Simulation summary

[HSE06 hybrid DFT] Pt2Pd3 in I4/mmm: DOS near E_F (about ±0.4 eV) = 1.254 states/eV per atom